compound  space group  case  method  remark  result  expt.
orthorhombic La7Sr  Immm  -  MS1  -  DOS within ~0.2 eV of E_F 1.559 states/eV per atom  -
PdCo  -  thin film exposing the (10-10) face, ~9 Å thick ({211} of the parent cubic lattice), outermost Pd replaced by Pt  HSE06 hybrid DFT  -  net magnetic moment μ 1.18 Bohr magnetons per atom  -
awaruite (FeNi3)  -  Hf replacing Ni, 1 out of 24  DFT-LDA  -  DOS within ~0.4 eV of E_F 1.045 states/eV per atom; spin polarization near E_F -54.05 %; largest atomic spin magnetic moment 2.732 Bohr magnetons  -
tetragonal ZnAgTi4  P4/mmm  -  r2SCAN meta-GGA  -  elastic stiffness coefficient c33 146.5 GPa; elastic stiffness coefficient c44 101.8 GPa; Hill-averaged Poisson ratio 0.290; polycrystalline P-wave velocity 5.754 km s⁻¹; v_t (polycrystal) 3.131 km s⁻¹; elastic-constant Debye temperature T_D 407.8 K  -
orthorhombic Na7KO4  Imm2  -  DFT-LDA  doubtful  direction-averaged hole mass m_h (harmonic mean) 4.342 m0  -
defect chalcopyrite cadmium thioaluminate  I-4  Ge replacing Al (site 2 of 2), 1 out of 10  DFT (PBEsol)  -  calculated largest spacing between adjacent energy levels near the Fermi level 1.834 eV; calculated energy separation between the highest filled and lowest empty states 0.029 eV  undoped CdAl2S4 (tetragonal, I-4): band gap = 4.2 eV (approximate)
hexagonal Hg2Yb(10-11)  P6/mmm  10.6 Å thick layer  HSE06 hybrid DFT  doubtful: it includes the strain energy of another functional's geometry  E_surf 0.58 J/m²  -
monoclinic Rb5KBr6  Cm  -  PET-OMAD-S+D3(BJ) (machine-learned potential)  -  heat of formation -1.96 eV/atom  -
tetragonal AlCuNi  I4mm  neutral Cu vacancy, 27-atom supercell  DFT (PBEsol)  -  DOS within ~0.4 eV of E_F 0.474 states/eV per atom  -
Ba4PdZn3  Pmm2  Hg substituting for Zn (site 3 of 3), 1 in 12  r2SCAN meta-GGA  -  DOS within ~0.4 eV of E_F 0.818 states/eV per atom  -
rhombohedral LaHCl2  R3m  neutral H vacancy, 28-atom supercell  r²SCAN+D3(BJ)-ATM  -  M_tot per cell 1 Bohr magnetons; largest atomic spin magnetic moment 0.080 Bohr magnetons  -
CdHg3STe3  Amm2  Zn substituting for Cd, 1 in 4  PET-OMat-S (machine-learned potential)  -  substitution energy 0.17 eV  -
orthorhombic AlGa3NAs3  Pmm2  Ti replacing Ga (site 3 of 3), 1 out of 12  r²SCAN+D3(BJ)  -  substitution energy -1.70 eV  -
Ni5Cu4  I4/mmm  (001) surface, 3.5 Å film  DFT (PBEsol)  -  vacuum work function 4.98 eV  -
Nb5W2  I4/mmm  (100) surface, 6.4 Å film  HISS  -  calculated energy band gap 0.00 eV  -
tetragonal BiAgCs2I2Br4  I4/mmm  -  MS2  doubtful: it includes the strain energy of another functional's geometry  heat of formation -1.16 eV/atom  -
trigonal Al3Cu2NiZr3  P31m  neutral Cu-on-Zr antisite defect, supercell size: 27 atoms, reference: pure elements  r2SCAN meta-GGA  -  defect formation energy 2.43 eV  -
VMo3  Fm-3m  Ti substituting for V, 1 in 8  r2SCAN meta-GGA  -  lattice parameter a 6.224 Å; mean distance between the dopant and its 8 nearest neighbours 2.720 Å; change in cell volume per atom 0.529 %  -
orthorhombic Ni3Rh3Nb2  Pmmm  neutral interstitial O atom, 32-atom supercell  vdW-DF3-opt2  -  DOS within ~0.4 eV of E_F 0.653 states/eV per atom  -
C15 Cr2Ta  -  Na replacing Cr, 1 out of 16  HSE06 hybrid DFT  doubtful: it includes the strain energy of another functional's geometry  substitution energy 4.10 eV  -
cubic OsTl2NiO6  Fm-3m  In replacing Ni, 1 out of 4  DFT (PBEsol)  not the ground state; doubtful: the moment doesn't fit the electron count, so bands are partly filled on this k-mesh  calculated energy separation between the highest filled and lowest empty states 0.000 eV  -
tetragonal LaNaRb2F6  I4/m  -  r2SCAN meta-GGA  -  electron effective mass 0.52 m0  -
Pd3Rh2  -  thin film exposing the (0001) face, ~11 Å thick ({111} of the parent cubic lattice), outermost Rh replaced by Co  DFT-LDA  -  vacuum work function 5.16 eV  -
α-zinc orthovanadate  -  Ge replacing vanadium, 1 out of 4  TM  doubtful: it includes the strain energy of another functional's geometry  substitution energy 4.20 eV  -
Ti6C3N2  C2/m  O substituting for C (site 1 of 2), 1 in 9  r2SCAN meta-GGA  -  lattice parameter a 5.269 Å; lattice constant b 9.089 Å; lattice parameter c 5.230 Å; mean distance between the dopant and its 6 nearest neighbours 2.158 Å; change in cell volume per atom -0.451 %  -
monoclinic TiHfSe3Te  Pm  2D form, 1 monolayer  HISS  doubtful  ionisation energy 5.33 eV  -
GeSi2  I41/amd  (101) surface, 15.2 Å film, hydrogen-capped  r2SCAN meta-GGA  -  calculated E_g (direct) 1.083 eV  -
Co4Pd  R-3m  (11-20) surface, 5.1 Å film  r2SCAN meta-GGA  doubtful  spin polarization near E_F -54.10 %  -
tetragonal Ag3LiSr4Te4F4  I-42m  -  GAM  doubtful: it includes the strain energy of another functional's geometry  heat of formation -1.84 eV/atom  -
Zn2HgS3  P1  -  HSE06+D3(BJ)  -  calculated energy band gap 1.68 eV  -
A15 RhNb3  -  Mo replacing Rh, 1 out of 8  r²SCAN+rVV10  doubtful  substitution energy 1.16 eV  -
gamma′-Co3Ta  -  -  HSE06 hybrid DFT  -  DOS within ~0.4 eV of E_F 0.388 states/eV per atom  -